When RuO4 adsorbed on a full inhibitor layer of thiophene (bound by thiophene → C4H3S* + ½ H2; 3.9 per nm²) on TiN (100), bare (lateral cell area: 1.78 nm²) is calculated with transition-state theory on rev-vdW-DF2//r²SCAN+rVV10 (remark: not checked against measurements; its electronic state is in doubt; with estimated vibrations), the Arrhenius activation energy E_a,des for desorption of the intact molecule, T = 250 °C is 3.25 eV, the log10 of the rate constant for non-dissociative desorption in s⁻¹ at 150 °C is -21.0, the log10 of the rate constant for non-dissociative desorption in s⁻¹ at 250 °C is -13.5 and the log10 of the rate constant for non-dissociative desorption in s⁻¹ at 350 °C is -8.5.

We ran ωB97X-D3(BJ) (ωB97X-V for some structures) on the reactant complex of the gas-phase ligand exchange Ni(tmeda)Cl2 + Si2H6 → NiH(tmeda)Cl + SiH3SiH2Cl (triplet; tmeda: tetramethylethylenediamine) and found that its molar entropy at 298 K and 1 bar referenced to the isolated reactants is -153.8 J/(mol K).

When the reaction N-H* + Ru(EtCp)(dmpd) → N-Ru(EtCp)* + Hdmpd (Ru(EtCp)(dmpd) = (2,4-dimethylpentadienyl)(ethylcyclopentadienyl)ruthenium) on amorphous Si3N4 surface with 4.3 NH2 nm⁻² and 4.3 NH nm⁻² (lateral cell area: 1.16 nm²) is calculated with r²SCAN+rVV10 (remark: this method missed its lab check on barriers; crowded by its periodic images; its edge-sharing tetrahedra may be unusually reactive; one patch of a glass that a learned potential made; the saddle may be that of another motion; the slab has a lower form), the E_TS − E_IS, with the adsorbed state as initial state (IS) is 1.27 eV and the ΔE‡ relative to the separated reactants is 0.31 eV.

We ran DD-RSH-CAM on a Zn-on-Pb substitution in ordered PbZr0.5Ti0.5O3 (R3m, no. 160) (Wyckoff 3a site, 9-fold coordinated by O, mean neighbour distance 2.77 Å) (remark: this charge state isn't settled) and found that its shortest Zn–O bond length, q = +2 is 2.02 Å, its off-centre displacement of the Zn atom at charge +2 is 0.68 Å, its shortest Zn–O bond length, q = 0 is 2.00 Å, its off-centre displacement of the Zn atom at charge 0 is 1.24 Å, its shortest Zn–O bond length, q = -2 is 2.82 Å and its off-centre displacement of the Zn atom at charge -2 is 0.28 Å.

When an O atom (bonded to 1 In, 1 Ga and 1 Zn; 3.65 Å from the defect) at an O vacancy holding one H (charge -1; as H on metal; the missing O was bonded to 2 In, 1 Ga and 1 Zn; nearest metals Zn at 1.6 Å, Ga at 2.2 Å, In at 2.4 Å, Ga at 3.1 Å and In at 3.3 Å) in InGaZnO4 (amorphous) is calculated with HSE06 on r²SCAN geometries (remark: such values missed their lab check; a learned potential made the glass; metals trap two of the electrons, and in HSE06 such forms are almost never as stable as charge +1), the ¹⁷O NMR quadrupolar coupling parameter C_Q is 5.44 MHz.

When an O atom (bonded to 4 In; 3.44 Å from the defect) at an O vacancy (charge +2; the missing O was bonded to 3 In and 1 Zn; nearest metals In at 2.4 Å, In at 2.6 Å, Zn at 2.6 Å, In at 2.7 Å and In at 3.3 Å) in amorphous InGaZnO_x (In/Ga/Zn molar ratio 4/1/1) is calculated with DFT (r2SCAN) (remark: such values missed their lab check; a learned potential made the glass), the ¹⁷O NMR quadrupolar coupling parameter C_Q is 3.35 MHz and the quadrupole asymmetry parameter η is 0.40.

We ran PBE0-D3(BJ)//ωB97X-D3(BJ) on the gas-phase ion-pair formation e⁻ + TaCl(NMe2) → Ta(NMe2)⁺ + Cl⁻ + e⁻ (remark: not checked against measurements; a ground state's spin is unsure) and found that its thermochemical threshold E_th(0 K) is 7.89 eV.

We ran G0W0 from r²SCAN + r²SCAN+rVV10 relaxation energies on Ti on W's site in 2H-WSe2 (P63/mmc) (remark: less sure for a partly filled d or f shell; not converged with the cell's size; not checked against measurements) and found that its E(−/2−) - E_VBM is 0.83 eV.

When the gas-phase dissociative ionization e⁻ + TiCl(OH)3 → Ti(OH)3 + Cl⁺ + 2 e⁻ is calculated with B2GP-PLYP-D3(BJ)//ωB97X-D3(BJ) (remark: not checked against measurements), the thermochemical threshold E_th(0 K) is 17.14 eV.

We ran r²SCAN+rVV10 on a polar o-phase (Pca21) Hf0.5Zr0.5O2 (111) layer between two grounded Rh (111) contacts (ordered alloy, 8 cation layers thick, Rh (fcc) strained to the film's in-plane lattice, single-domain state, abrupt interfaces, polarization zero at cubic fluorite, layer 1 on the negative bound-charge side) (remark: not checked against measurements) and found that its PDOS of cation plane 1 at the Fermi level is 0.050 per eV per cation, its PDOS of cation plane 2 at the Fermi level is 0.0030 per eV per cation, its PDOS of cation plane 3 at the Fermi level is 0.00013 per eV per cation, its PDOS of cation plane 4 at the Fermi level is 8.8e-06 per eV per cation, its PDOS of cation plane 5 at the Fermi level is 1e-05 per eV per cation and its PDOS of cation plane 6 at the Fermi level is 0.00020 per eV per cation.

When a Zn atom (neighbours O at 1.88, 1.93 and 1.98 Å; H at 1.59 Å; nearest metal Ga at 2.97 Å; 1.59 Å from the defect) at interstitial H (charge 0; as H on metal; nearest metals Zn at 1.6 Å, Zn at 1.7 Å, Zn at 2.6 Å, Zn at 2.7 Å and Ga at 3.3 Å) in Ga-Zn-O in the amorphous phase (Ga:Zn at. ratio 1:5) is calculated with DFT (r2SCAN) (remark: a learned potential made the glass; the structure isn't a minimum in HSE06; this form is never the stable one in HSE06), the s contribution to the local spin moment in the PAW sphere is 0.003 electrons, the spin-up minus spin-down p occupancy of the atom's PAW sphere is 0.013 electrons and the l = 2 spin population in the atom's PAW augmentation sphere is 0.069 electrons.

We ran harmonic transition-state theory on r²SCAN+rVV10//rev-vdW-DF2 on *CH3CH → *CH3C + *H over W(110) (remark: the same calculation in rev-vdW-DF2 missed its lab check on barriers) and found that its lg(k_rev/s⁻¹) at 300 °C, site-normalised, unit coverages is 2.1.